DFT results

AgTlSe in Pnma by HSE -> calculated band gap 1.2 eV
Mg1 Pr1 Zn1 in P-62m by PET-OMat-S (machine-learned potential) -> bulk modulus 46 GPa